Calculated properties

r²SCAN gives orthorhombic ZnRhRuZr (Pmmm) a magnitude of the Zn quadrupole coupling constant of 3.14 MHz and a highest-frequency Zn NQR line of 0.860 MHz.

r²SCAN gives tetragonal Zn2Rh3Ti (P4/mmm) an average interband ε₂ between 800 and 2500 nm of 34.

r²SCAN predicts that rhombohedral Mg3Sr2Ba2 (R-3m) has a ⟨q_Bader⟩(Ba) of 0.89 e, a ⟨q_Bader⟩(Sr) of 1.02 e and a ⟨q_Bader⟩(Mg) of -1.27 e.

r²SCAN predicts that orthorhombic NdCeS3 (Pnma) has a magnetic moment at the cerium sites with the 4f moments of neodymium omitted of 0.98 μ_B.

r²SCAN gives Ti2AuC (Cmcm) a B_0 of 177 GPa.

r²SCAN gives tetragonal RuMnV2 (P4/mmm) a shear modulus of elasticity of 97.8 GPa, a Young's modulus E of 235 GPa, a transverse contraction ratio of 0.20, a density of 8.03 g cm⁻³, a B of 133 GPa and a universal anisotropic index of 0.04.

r²SCAN gives MnRhAu2 (P4/mmm) a total magnetic moment per atom of 0.0 μ_B/atom.

r²SCAN gives the 193Ir Mössbauer parameters of hexagonal IrRuBa3LiO9 (P63mc) a δ(Ir) relative to metallic Ir of 0.83 mm/s.

r²SCAN predicts that tetragonal Ru5TiSc2Si2 (P4/mbm) has a Sc 3d partial density of states at the Fermi level per eV per Sc atom of 0.50, a Ti 3d partial density of states at the Fermi level per eV per Ti atom of 0.52, a Ru 4d partial density of states at the Fermi level per eV per Ru atom of 0.82 and a Si 3p partial density of states at the Fermi level per eV per Si atom of 0.25.

r²SCAN predicts that Sr3Pt4In4 (Immm) has a lightness (L*) of 77, a CIE 1976 a* coordinate of 2, a b* value of 11 and a CIELAB chroma C* of 11.

r²SCAN predicts that trigonal GaNiIO6 (P-31c) has a Ni-site V_zz of -0.52 ×10²¹ V/m², a Ni quadrupolar asymmetry parameter η_Q of 0.00, a magnitude of the Ni quadrupole coupling constant of 2.04 MHz, a highest-frequency Ni NQR line of 1.02 MHz, a Ga-site V_zz of 2.79 ×10²¹ V/m² and a Ga quadrupolar asymmetry parameter η_Q of 0.00.

r²SCAN gives hexagonal PbZr2C (P63/mmc) a heat of formation of -0.8 eV/atom.